At the HSEsol level, Mg3ZnSe4 in I-42m shows a volume of 25.0 Å³ per atom. According to DFT (PBE), TiFeB in P-62m, hexagonal has a volume of 10.2 Å³ per atom.